Simulation summary

At the r2SCAN+rVV10 level, an isolated Ru adatom on Cu(100) with 25% Pb in the top layer (remark: the adatom is metastable, as it's lower once it enters or rearranges the surface; the added element's arrangement is assumed) shows a distance to the nearest Cu atom (at its lowest site) of 2.39 Å, a height above the clean surface's outermost atom (at its lowest site) of 0.91 Å, a Bader charge (at its lowest site) of -0.08 e and a magnitude of its Hirshfeld spin moment (at its lowest site) of 2.09 μB.